RPBE predicts that a Ta2AuB(010) slab in Cmcm, no. 63 (slab: large) has an adsorption energy of H by RPBE of 0.01 eV. RPBE predicts that a Ta3Ni7Te2(001) slab in P-4m2, no. 115 has an adsorption energy of H by RPBE of -0.06 eV. RPBE gives a Zr2Se3(10-1) slab in C2/m, no. 12 an adsorption energy of H by RPBE of 0.40 eV, an adsorption energy of OH by RPBE of -0.90 eV and an adsorption energy of H less that of OH by RPBE of 1.30 eV. RPBE gives a RhCuAl2(010) slab in Cmme, no. 67 an adsorption energy of H by RPBE of -0.07 eV. RPBE gives a Ni2Zn3Si(100) slab in Fd-3m, no. 227 an adsorption energy of H by RPBE of -0.27 eV, an adsorption energy of CH3 by RPBE of 0.95 eV and an adsorption energy of H less that of CH3 by RPBE of -1.22 eV. RPBE predicts that the (101) surface of Mn4Sn3 in Pnma (slab: large) has an adsorption energy of H by RPBE of -0.60 eV, an adsorption energy of S by RPBE of -1.83 eV and an adsorption energy of H less that of S by RPBE of 1.23 eV. RPBE predicts that a Th2(CN2)N2(10-11) slab in P-3m1, no. 164 has an adsorption energy of H by RPBE of 0.57 eV. RPBE predicts that a CoNi2(0001) slab in P-3m1, no. 164 has an adsorption energy of H by RPBE of -0.30 eV. RPBE gives a WNi2P4(0001) slab in P-6m2, no. 187 an adsorption energy of H by RPBE of 0.30 eV. RPBE gives a NiCu8Sn3(310) slab in Cmcm, no. 63 (slab: large) an adsorption energy of H by RPBE of -0.28 eV, an adsorption energy of S by RPBE of -1.01 eV and an adsorption energy of H less that of S by RPBE of 0.73 eV. RPBE predicts that a Zr5Pd5Cu2Au8(010) slab in P2/c, no. 13 has an adsorption energy of H by RPBE of -0.38 eV. RPBE predicts that Rh4PdCu4Zn7Ge2 in P4/mmm, no. 123 (remark: relaxed again to a volume 8% larger than its try's) has an adsorption energy of H by RPBE of -0.23 eV. RPBE predicts that an AuIn3As2Te2(001) slab in P-4m2, no. 115 (remark: relaxed again to a volume 9% larger than its try's) has an adsorption energy of H by RPBE of 1.32 eV. RPBE predicts that a NiPtSi3(0001) slab in P-3m1, no. 164 has an adsorption energy of H by RPBE of -0.71 eV. RPBE predicts that a Nb3Au2(001) slab in I4/mmm, no. 139 (slab: large) has an adsorption energy of H by RPBE of 0.09 eV, an adsorption energy of Cl by RPBE of -0.67 eV and an adsorption energy of H less that of Cl by RPBE of 0.76 eV. RPBE gives a TcCu49Ge6(001) slab in Pm, no. 6 an adsorption energy of H by RPBE of -0.35 eV, an adsorption energy of OH by RPBE of -0.38 eV and an adsorption energy of H less that of OH by RPBE of 0.02 eV. RPBE predicts that the (11-22) surface of low-temperature phase MnBi in P63/mmc (slab: large) has an adsorption energy of H by RPBE of 0.26 eV, an adsorption energy of S by RPBE of -0.73 eV and an adsorption energy of H less that of S by RPBE of 1.00 eV. RPBE predicts that a CaZr20Nb6N27(100) slab in Fm-3m, no. 225 has an adsorption energy of H by RPBE of 0.00 eV. RPBE predicts that a LuMg2Ni(010) slab in Cmcm, no. 63 (slab: large) has an adsorption energy of H by RPBE of -0.03 eV, an adsorption energy of CO by RPBE of -0.36 eV and an adsorption energy of H less that of CO by RPBE of 0.33 eV. RPBE predicts that the (10-10) surface of TiCuSn in P63mc (slab: large) has an adsorption energy of H by RPBE of -0.62 eV. RPBE gives a Fe6CoGe(0001) slab in R-3m, no. 166 (slab: large) an adsorption energy of H by RPBE of -0.37 eV, an adsorption energy of N by RPBE of -0.51 eV and an adsorption energy of H less that of N by RPBE of 0.14 eV. RPBE predicts that a CaNi4Ga6(10-10) slab in P-6m2, no. 187 has an adsorption energy of H by RPBE of -0.43 eV. RPBE predicts that a Rh3SbTe2(10-10) slab in P6_3/mmc, no. 194 has an adsorption energy of H by RPBE of -0.25 eV. RPBE predicts that a Te2Se(11-20) slab in P6_3mc, no. 186 has an adsorption energy of H by RPBE of 0.37 eV.